| crystal | symmetry | system | theory | remark | A_iso(⁶¹Ni) [MHz] |
|---|---|---|---|---|---|
| 3C-silicon carbide | - | point defect Ni_Si, 3C polytype, charge 0, spin 1, about Cs symmetry, nucleus: Ni with 4 C at 1.95 to 1.96 Å, part of the defect and with the most spin | r2SCAN on HSE06 geometries | transition-metal guests' couplings missed their lab check; much of the isotropic part may be the PAW potential's error; the orbital term is left out, and may be large | 28.8 |
| wurtzite ZnO | P63mc | Ni on Zn's site, charge 0, spin 1, about Cs symmetry, nucleus: Ni with 4 O at 1.96 to 1.99 Å, part of the defect and with the most spin | HSE06 | transition-metal guests' couplings missed their lab check; much of the isotropic part may be the PAW potential's error; the orbital term is left out, and may be large | 59.7 |